Zn2SiGeP4 (Pc) by MS2 → direction-averaged hole mass m_h (harmonic mean) 0.353 m_0
InSc₂YN₄ (I-4m2), -2% uniaxial strain along [110] by PET-OMat-S (machine-learned potential) → volume per atom 12.6 Å³ per atom
NbTa₂CN₂ (Imm2) by PET-OMat-S (machine-learned potential) → Hill-averaged shear modulus G_H 166.1 GPa, E_VRH 418.7 GPa, maximum zone-centre phonon frequency ω_max of the modelled cell 750.6 cm⁻¹, relative energy vs. Amm2 ordering 3.665 meV/atom
Nb₂Ta₂CN₃ (I4/mmm), at 2.5 GPa by DFT-r2SCAN → volumetric strain -0.746 %
NbRuBa₂O₆ (P4/mmm), at 1.5 GPa by DFT-r2SCAN → DOS within ~0.2 eV of E_F 0.113 states/eV per atom, spin polarization ratio near the Fermi energy -93.66 %, maximum local spin moment 0.602 Bohr magnetons
NiYO₃ (R-3c), on the lattice of LaNiO3 by DFT-PBEsol → net magnetic moment μ 0.12 μB/atom
PbCdSSe (R3m), +1.5% biaxial strain in the (11-20) plane by DFT-PBEsol → lattice constant a 4.107 Å, c-axis lattice parameter 20.22 Å, ρ_calc 7.374 g/cm3, mean nearest-neighbour distance 2.810 Å, smallest first-neighbour distance of lead 2.971 Å, longest Pb–X distance (X = first-shell neighbor) 3.026 Å
Cu2WS4, sheet, +1% uniaxial strain in its plane, at right angles to a shortest lattice vector by DFT-HSE06 → CBM depth below vacuum 3.91 eV